{"formula": "Ba2S3", "sg": "I41md", "case": "(110) surface, 4.3 Å film", "xc": "PBEsol", "EA [eV]": 2.63}